First-principles data

## monoclinic Sc₂Au₂O₃Se₃ (#5), -0.5% uniaxial strain along [100]
PET-OMAD-S+D3(BJ) (machine-learned potential) results
average volume per atom: 16.7 Å^3/atom

## monoclinic GaAlO₃ (#8)
PET-OMAD-S (machine-learned potential) results
average volume per atom: 10.0 Å^3/atom

## cubic Si₇C (#215), -1.6% biaxial strain in the (111) plane
GFN1-xTB (tight binding) results
average volume per atom: 18.5 Å^3/atom

## NbHfC2 (R-3m)
SevenNet-l3i5 (machine-learned potential) results
average volume per atom: 11.9 Å^3/atom